Computed values

When an O vacancy with added 2 F near the interface of amorphous Al2O3 on amorphous SiO2 (0.6 Å into the amorphous Al2O3 from interface 1) is calculated with HISS (remark: one site in one model; shallow levels aren't counted), the thermodynamically stable charge state for all Fermi levels in the gap of amorphous Al2O3 is 0.00 e.